Computed values

Ti$_2$Au$_3$ in #129, (100) face, 6.7 Å thick film | r2SCAN meta-GGA (remark: doubtful: it includes the strain energy of another functional's geometry) | surface energy: 1.89 J/m2
K$_3$TeH in #221, neutral $\mathrm{H_{i}}$ defect, 40-atom supercell, elemental reference states | r²SCAN+D3(BJ)-ATM (remark: doubtful) | defect formation energy: 1.82 eV
KZrF$_5$ in #71, (100) face, 10.4 Å thick film | DFT-LDA | ionization energy: 8.15 eV
Y$_5$NiSe$_4$ in #87, (110) face, 12.6 Å thick film | HLE17 | density of states within about 0.2 eV of the Fermi level: 0.863 states/eV per atom
CuInSiO$_4$ in #74, $\mathrm{Bi_{Si}}$ defect, 1/6 substitution | optB86b-vdW | theoretical gap between filled and empty levels: 0.000 eV
PdNiAu$_2$Sn$_4$ in #10, $\mathrm{Ge_{Sn}}$ defect (6-fold site), 1/16 substitution | HSE06 hybrid DFT (remark: doubtful: it includes the strain energy of another functional's geometry) | substitution energy: 0.47 eV
Sc$_3$NiC$_4$ in #71, (100) face, 5.1 Å thick film | r2SCAN meta-GGA | density of states within about 0.2 eV of the Fermi level: 0.609 states/eV per atom
Sc$_3$Au$_2$CuZn$_3$ in #157 | BEEF-vdW | density of states within about 0.4 eV of the Fermi level: 0.696 states/eV per atom
SrNi$_2$Ge in #194, $\mathrm{Cu_{Ni}}$ defect, 1/16 substitution | TM | density of states within about 0.4 eV of the Fermi level: 0.609 states/eV per atom
Rh2AgZn3 in Cmmm, (010) surface, 19.0 Å film | r2SCAN meta-GGA | mean distance to the nearest neighbour: 2.576 Å | distance between the film's outermost nuclei: 17.40 Å | shortest distance between two atoms: 2.518 Å
Hg$_3$Zn$_5$S$_4$Te$_4$ in #6, $\mathrm{Sb_{Te}}$ defect (site 4 of 4), 1/8 substitution | SOGGA | substitution energy: 1.25 eV
MgVI$_4$, neutral $\mathrm{I_{V}}$ defect in a sheet, supercell size: 36 atoms | HSE06 hybrid DFT | ionization energy: 5.90 eV
Ta$_2$NbN$_3$ in #194, $\mathrm{Pb_{Ta}}$ defect, 1/16 substitution | r2SCAN meta-GGA | density of states within about 0.4 eV of the Fermi level: 0.262 states/eV per atom
ZrTi$_3$Si$_4$O$_{16}$ in #5 | HSE06 hybrid DFT | theoretical band gap: 4.07 eV
RbLi2AcBi2 in P-3m1, No. 164, (11-20)-oriented surface, 7.3-Å-thick slab | HSE03 | electron affinity: 2.77 eV
stannite Cu2ZnSiTe4 in I-42m, Se substituting for Zn, 1 in 4 | r²SCAN+D3(BJ)-ATM (remark: doubtful: it includes the strain energy of another functional's geometry) | substitution energy: 2.19 eV
HfFeGe in #129 | PBEsol+DMFT | largest lasting moment of a d shell in the paramagnet: 0.204 μB | largest instantaneous moment of a d shell: 1.715 μB
beta-Sr$_2$SiO$_4$ in #14 | HSE06 hybrid DFT | theoretical widest gap near the Fermi level: 6.358 eV | theoretical gap between filled and empty levels: 6.358 eV
Sn2InSbTe5 in Cmc21 | r²SCAN-L | hole mass (harmonic mean over directions): 0.374 m_e
PdNi5 in P-6m2, (11-20) surface, 7.6 Å film | vdW-DF-C09 (remark: doubtful: it includes the strain energy of another functional's geometry) | surface energy: 2.65 J/m2
WCoPt2 in I4/mmm | r2SCAN meta-GGA | net moment: 0.34 μB/atom
AgVO$_3$ in #204 | r2SCAN meta-GGA | energy of formation: -1.73 eV/atom
MgLaZnIn in #216 | MACE-MPA-0 (machine-learned potential) | shear modulus (Hill average): 19.74 GPa | Young's modulus (Hill average): 51.73 GPa | elastic constant C11: 73.24 GPa | elastic constant C12: 31.65 GPa | elastic constant C44: 19.06 GPa | Poisson's ratio (Hill average): 0.311
Ti$_3$Te$_2$ in #139, two-dimensional (2D) nanosheet, 1-layer | r²SCAN+D3(BJ) | mean distance to the nearest neighbour: 2.810 Å | height between the outermost atoms: 5.665 Å | lattice constant a: 3.508 Å
beta-KP$_2$SbSe$_6$ in #4, $\mathrm{Ba_{K}}$ defect, 1/4 substitution | HSE06 hybrid DFT (remark: doubtful: it includes the strain energy of another functional's geometry) | substitution energy: -1.42 eV
Zr$_3$C$_2$O in #12 | r2SCAN meta-GGA | lattice constant a: 5.721 Å | lattice constant b: 9.912 Å | lattice constant c: 5.740 Å | density: 6.790 g/cm³ | mean distance to the nearest neighbour: 2.299 Å | β of the conventional cell: 109.5 °
Ba$_2$PtPd in #11 | DFT (PBEsol) | lowest optical phonon at the zone centre (negative if imaginary): 43.49 cm⁻¹
Lu2ZrO5 in Cmcm, (001) surface, 16.1 Å film | SevenNet-l3i5 (machine-learned potential) | surface energy: 1.28 J/m2
InGa$_7$TeSe$_7$ in #1, neutral $\mathrm{Vac_{Ga}}$ defect (site 3 of 7), supercell size: 32 atoms | HSE06+D3(BJ) (remark: doubtful) | net spin moment of the cell: 0.500 μB | largest spin moment on one atom: 0.180 μB
Sn$_3$Ge$_2$Se$_{10}$ in #164, $\mathrm{Ga_{Sn}}$ defect (site 2 of 2), 1/9 substitution | HSEsol | density of states within about 0.4 eV of the Fermi level: 0.269 states/eV per atom
MgLa$_2$Pd$_2$ in #127, neutral $\mathrm{Vac_{Mg}}$ defect, supercell size: 30 atoms | r2SCAN meta-GGA | mean outward shift of the defect site's first shell of neighbours: 0.184 Å | largest shift of a host atom: 0.189 Å
lithium niobate-type MgTiO$_3$ | DD-RSH-CAM | theoretical widest gap near the Fermi level: 6.652 eV | theoretical gap between filled and empty levels: 6.652 eV; vs lab value: MgTiO3 (geikielite, R-3): band gap 3.7 eV